{"compound": "ScAg3Zn8", "space_group": "P3m1, No. 156", "method": "r2SCAN-L", "remark": "doubtful: it includes the strain energy of another functional's geometry", "energy of mixing ΔE_mix (reference states: ScZn2 and AgZn2, both in space group P63/mmc) [meV/atom]": -14.61}